Simulation summary

| compound | symmetry | case | theory | resistivity ρ at 300 K [uOhm cm] | lab value |
|---|---|---|---|---|---|
| HfTaAu | P4/nmm, no. 129 | - | PBEsol | 29 | - |
| Sc3RuRh2Ga3 | P-62m | - | r2SCAN | 64 | - |
| Pt$_{2}$CuZn | Pmmm, no. 47 | - | PBEsol | 4 | - |
| CaPtAl2 | R3m | - | r2SCAN | 14 | - |
| BaLaZn2Sb2 | P-3m1 | - | r2SCAN | 102 | - |
| MoW$_{7}$ | P4/mmm, no. 123 | - | r2SCAN | 6 | - |
| IrO$_{2}$ | P4$_{2}$/mnm, no. 136 | uniaxially strained by +2% along [100], zero transverse strain | r2SCAN | 9 | unstrained IrO2 (P42/mnm): resistivity = 50 μΩ cm (300 K) |
| BaZnNiGa | R3m | - | PBEsol | 33 | - |